Computed values

Crystal & System & Theory & Remark & ΔE‡ relative to the separated reactants [eV] & Shift of the transition-state energy by the inhibitor, inhibited less uninhibited surface, each at its best site [eV] \\
\hline
amorphous HfO2 with 6.7 OH per nm² & reaction MoO2Cl2 → MoO2Cl* + Cl* at a full inhibitor layer of acetylacetone (enol) (bound by Hacac + OH* → C5H7O2* + H2O; 3.3 per nm²), less one molecule per cell,, 1.19 nm² cell & HSE06-D3(BJ)//r2SCAN+rVV10 & not checked against measurements; one patch of a glass that a learned potential made; the inhibitors move aside, over an unknown barrier; the top may be a constrained point on the way into the layer; the top of the way in, as none of the reaction's own was located & -0.38 & 1.46 \\